- Pb₂Gd₂O₇ pyrochlore: DFT-r2SCAN average Bader volume of Pb 14.2 Å^3, average Bader volume of Gd 14.8 Å^3, average Bader volume of O 13.9 Å^3
- tetragonal La1 Mn2 Si2 Y1 (P4mm): DFT-r2SCAN EFG Vzz (La) 1.75 ×10²¹ V/m², asymmetry parameter of the electric field gradient at La 0.00, La quadrupolar coupling magnitude 8.74 MHz, highest NQR transition frequency for La 1.87 MHz, EFG Vzz (Y) 1.98 ×10²¹ V/m², asymmetry parameter of the electric field gradient at Y 0.00